Calculated properties

orthorhombic MgCd2HgTe4 (Amm2, #38), In(Cd) center, 1 in 8
functional: TASK
calculated largest energy gap near the Fermi level: 1.081 eV
calculated E_gap (HOMO-LUMO): 0.000 eV

trigonal dipotassium sulfite (P-3m1, #164)
functional: HSE06
calculated largest energy gap near the Fermi level: 6.372 eV
calculated E_gap (HOMO-LUMO): 6.372 eV